First-principles data

Task: estimate the DFT-r2SCAN result for Mo2ScCsO8 (space group No. 164) (+1% uniaxial deformation along [1-100]).
Answer: strain energy per atom 0.416 meV atom⁻¹ and tension-positive uniaxial stress 0.678 GPa